First-principles data

[r2SCAN+rVV10] Pt(111) at a terrace loading of 5.6 Cl/nm², etch step *PtCl + *Cl → PtCl2(g) (the Pt is an adatom, and takes Cl from the terrace), 1.07 nm² cell (remark: its electronic state is in doubt; the saddle may be that of another motion): r(Pt-Cl) at the TS, bond formed = 3.44 Å, r‡(Pt-Cl), shorter of two cleaved bonds = 2.31 Å, Pt-Cl distance at the transition state, a bond that the reaction breaks, longer of two = 2.84 Å, lower limit of the imaginary vibrational frequency at the transition state = 68 1/cm